According to PET-OMAD-S (machine-learned potential), InGa3Sb2As2 in R3m, No. 160 (at 8 GPa) has a volume of 24 Å³/atom.